First-principles data

Cd3TeS2 (Cmc2_1) by HSE06 -> computed least direct gap 1.95 eV, computed band gap with spin-orbit coupling 1.80 eV
Rb2In3 (I4/mmm) by r2SCAN -> computed least direct gap 0.27 eV
CdSc2Se4 (Fd-3m) by HSE06 -> computed least direct gap 1.35 eV, computed band gap with spin-orbit coupling 1.20 eV
double perovskite Ca2ScTaO6 by HSE06 -> computed least direct gap 5.46 eV
InGa2AlO6 (Cm) by HSE06 -> computed least direct gap 4.11 eV, computed band gap with spin-orbit coupling 4.02 eV
PbBi2Po2S2 (R-3m) by HSE06 -> computed least direct gap 0.52 eV, computed band gap with spin-orbit coupling 0.08 eV
Cd4ZnS5 (R3m) by HSE06 -> computed least direct gap 2.20 eV, computed band gap with spin-orbit coupling 2.17 eV
Pb2Sb2O7 (Ima2) by HSE06 -> computed least direct gap 3.46 eV, computed band gap with spin-orbit coupling 3.15 eV, density 8.25 g/cm³, energy above competing phases 15 meV/atom
Pb4SeS3 (R-3m) by HSE06 -> computed least direct gap 0.78 eV, computed band gap with spin-orbit coupling 0.26 eV
TiV2O7 (Pa-3) by HSE06 -> computed least direct gap 3.52 eV, density 2.78 g/cm³, energy above competing phases -42 meV/atom
LiCd2GaTe4 (I-4) by HSE06 -> computed least direct gap 1.92 eV
Mg2Ge3O8 (C2/m) by HSE06 -> computed least direct gap 5.60 eV, computed band gap with spin-orbit coupling 5.32 eV